DFT results

Task: estimate the PBEsol result for Zr2TiAu(110) surface (No. 123) (8.8 Å film).
Answer: theoretical band gap Eg 0.0 eV